Calculated properties

* Hf2NiSi2 [C2/m]: r2SCAN average volume per atom 15.5 Å3/atom
* Cu2CdGeSeS3 [Cm]: r2SCAN average volume per atom 20.5 Å3/atom